DFT results

r2SCAN+rVV10 predicts that amorphous 39.7La$_{2}$O$_{3}$–19Nb$_{2}$O$_{5}$–33.3ZrO$_{2}$–7.9HfO$_{2}$ (mol%) (remark: a learned potential made the glass; this method failed its lab check; its conductivities tend to be low) has a diffuson thermal conductivity (Allen-Feldman) at 300 K of 0.767 W/m-K and a thermal diffusivity κ/(ρc) at 300 K of 0.342 mm²/s.